- half-monolayer (2×1) phase of O in triply coordinated sites on Mo(110), surface Mo atom (bonded to 2 O and 10 Mo, and to Cl of the adsorbate; 1.1 Å below the adsorbate-free surface's top heavy atom; one of 2 alike) beside the adsorbed product of the step TiCl4 → TiCl3* + Cl*, coverage 0.89 per nm²: r2SCAN on r2SCAN+rVV10 geometries (remark: the product may have lower forms) initial-state Bader charge of Mo (no core hole) 0.71 e, Q_Bader of Mo (final state, incl. core-hole charge) 0.24 e